Calculated properties

## ordered Ge0.25Si0.75 in Pmmn, No. 59
SCAN results
remark: doubtful: it includes the strain energy of another functional's geometry
heat of formation: 0.02 eV/atom

## Ag2CdGeSeTe3 in Ama2, No. 40
DFT (PBEsol) results
heat of formation: -0.14 eV/atom